Computed values

MoIrCo (P21/m)
functional: HSE06
density of states within about 0.2 eV of the Fermi level: 0.474 states/eV per atom

InMnRh₂ (P4/mmm), (001) biaxial strain, ε = +2%
functional: HSE06
volume: 16 Å³ per atom

C₄H₄I₂ (P1̄)
functional: SevenNet-0 (machine-learned potential)
remark: doubtful: it includes the strain energy of another functional's geometry
energy of formation: 0.0 eV per atom

AlRhTa₄ (I422)
functional: r²SCAN
remark: without LO-TO splitting
top optical phonon: 432 cm⁻¹